1. SiMe4 adsorbed on hydroxylated monoclinic HfO2(-111), with 2.3 terminal OH, 2.3 bridging OH and 2.3 H2O per nm², undissociated, 0.76 molecules/nm²: r2SCAN+rVV10 minimum C-Hf distance between adsorbate C and surface Hf 3.07 angstrom, largest Δd(Si-C) on adsorption 0.011 angstrom
2. C2 adsorbed on the Hf/N termination of HfN(100): rev-vdW-DF2 (remark: the program warned about an electronic state) nearest surface Hf distance from adsorbate C 2.18 angstrom, internal C-C bond length of the adsorbate 1.27 angstrom